* reconstructed C54 TiSi₂(001) slab with 7.7 N per nm² adsorbed, surface area of 1.57 nm² per cell: r2SCAN+rVV10 (remark: a rebuilt layer, which a real surface needn't reach; from a provisional projection) mean ICOHP of the intact back bonds to Si, Ti before the modification (surface Si bonded to 1 N of the added atoms) -2.72 eV, mean ICOHP of the intact back bonds to Si, Ti after the modification (surface Si bonded to 1 N of the added atoms) -2.23 eV